SrMg$_3$SnN$_4$ (space group Cm), +1.5% (001) biaxial strain by DD-r2SCANH => theoretical E$_g$ (direct) 2.642 eV
TaW$_4$N$_5$ (space group Amm2) by PBEsol => E$_f$ -0.49 eV per atom
Mg$_4$PdSn (space group I422) by PET-OMat-S (machine-learned potential) => volume per atom 21.4 Å3/atom
MnFe$_7$ (space group Fm$\bar{3}$m) by MACE-MPA-0 (machine-learned potential) => lowest optical phonon frequency at Γ (imaginary shown as negative) 103.0 1/cm